Simulation summary

| Crystal | Case | Functional | Average DOS within approximately ±0.2 eV of the Fermi level [states/eV per atom] | Spin polarization near the Fermi level [%] | Maximum spin magnetic moment on a single atom [μB] |
|---|---|---|---|---|---|
| cubic V4GaS8(001) surface | slab thickness = 14.4 Å | DFT-PBEsol | 0.527 | 13.01 | 1.105 |